DFT results

Within r²SCAN+SOC, In3Fe2Ce (P6/mmm) (remark: doubtful) is found to have a DOS within ~0.4 eV of EF of 1.207 states/eV per atom, a maximum site-projected spin moment of 2.798 Bohr magnetons and a maximum absolute m_orb over all atomic sites of 0.410 Bohr magnetons.
Zn4CuIr3 (Fmmm) was studied in DFT (LDA), where its DOS within ~0.4 eV of EF equals 0.422 states/eV per atom.
Within DFT (r2SCAN), TaVS5 (P-1) is found to have a DOS within ~0.4 eV of EF of 0.468 states/eV per atom.
Au4Y4SiGe3 (Cm) ((010) in-plane biaxial strain of +2.4%, no out-of-plane cell relaxation) was studied in optB88-vdW, where its DOS within ~0.4 eV of EF equals 0.433 states/eV per atom.
Within rMS-RPBEl, PdPt3Se8 (R-3m) is found to have a DOS within ~0.4 eV of EF of 0.129 states/eV per atom.
Within AM05, P9Se4S2 (P-1) is found to have a DOS within ~0.4 eV of EF of 0.236 states/eV per atom.
Within DFT (r2SCAN), NiCo3Lu2Si4 (I212121) is found to have a DOS within ~0.4 eV of EF of 0.580 states/eV per atom and an energy difference ΔE with respect to the C222 ordered configuration of 2.421 meV per atom.
Au2InSb (P21/m) (P21/m order with 40% unlike pairs) was studied in DFT (r2SCAN) (remark: doubtful), where its DOS within ~0.4 eV of EF equals 0.371 states/eV per atom and its energy difference ΔE with respect to the Pm ordered configuration equals 11.70 meV per atom.
Within BEEF-vdW, InPu2Ge (P4/mmm) (remark: not the ground state) is found to have a DOS within ~0.4 eV of EF of 2.493 states/eV per atom and a maximum site-projected spin moment of 5.543 Bohr magnetons.
Within DFT (PBEsol), ZrCuF6 (P-3) is found to have a DOS within ~0.4 eV of EF of 0.276 states/eV per atom, a spin polarization ratio near the Fermi energy of -97.09 %, a maximum site-projected spin moment of 0.728 Bohr magnetons and an energy difference ΔE with respect to the R-3 ordered configuration of 73.01 meV per atom.
Within DFT (r2SCAN), Ni7Fe6Cr (P4/mmm) (under 1.5 GPa pressure) is found to have a DOS within ~0.4 eV of EF of 0.661 states/eV per atom, a spin polarization ratio near the Fermi energy of -37.25 % and a maximum site-projected spin moment of 2.914 Bohr magnetons.
Nb11Ti (Immm) was studied in BLYP, where its DOS within ~0.4 eV of EF equals 1.463 states/eV per atom.
Within BEEF-vdW, CoRuNi2 (Pm) is found to have a DOS within ~0.4 eV of EF of 1.423 states/eV per atom, a spin polarization ratio near the Fermi energy of -23.06 % and a maximum site-projected spin moment of 1.408 Bohr magnetons.
Within DFT (LDA), ReTiS4 (P-3m1) (under 2 GPa pressure) is found to have a DOS within ~0.4 eV of EF of 0.648 states/eV per atom, a spin polarization ratio near the Fermi energy of 3.31 % and a maximum site-projected spin moment of 0.177 Bohr magnetons.
Within OFR2, Mg2NbZr3C2 (P-3m1) (ordered P3m1 structure with 0% unlike-atom pairs) is found to have a DOS within ~0.4 eV of EF of 0.691 states/eV per atom.
Within rev-vdW-DF2, AuNiCr2 (P4/mmm) (uniaxially strained by +1.2% along [110]) is found to have a DOS within ~0.4 eV of EF of 1.079 states/eV per atom and a maximum site-projected spin moment of 2.146 Bohr magnetons.